Computed values

formula & symmetry & system & functional & cell parameter a [angstrom] & unit cell dimension b [angstrom] & lattice constant c [angstrom] & average bond length at the dopant site (12 nearest neighbors) [angstrom] & volume change per atom [%] \\
\hline
PtHfSi & Pnma, orthorhombic & aluminum replacing platinum (Al_Pt), sublattice concentration 1/8 & r2SCAN meta-GGA & 6.537 & 3.898 & 7.549 & 2.819 & 0.167 \\